Computed values

We ran r²SCAN on a Ge–N defect pair (Ge<sub>Si</sub>–N<sub>i</sub>) in silicon (charge +1, Cs symmetry, local vibrational mode: the 2nd highest of 2) and found that its harmonic vibrational frequency is 815 cm-1, its harmonic vibrational frequency (64-site supercell, single k-point) is 829 cm-1 and its localised-mode wavenumber in the harmonic approximation for ¹⁵N rather than ¹⁴N on the defect's N site is 793 cm-1. We ran GGA-PBEsol on the band of the umbrella of CH3 bonded to O (mixed with the scissor of CH2 bonded to two C; 3 modes per cell) at the reacting site after the step O-H* + Si(nPr)(OMe)3 → O-Si(nPr)(OMe)2* + MeOH on a-SiO<sub>2</sub> (4.1 OH/nm²) (1.5 nm² cell) (remark: such values missed their lab check in r2SCAN+rVV10; one small patch, and a learned potential made the glass; the product may have lower forms) and found that its intensity-weighted average harmonic wavenumber is 1412 cm-1.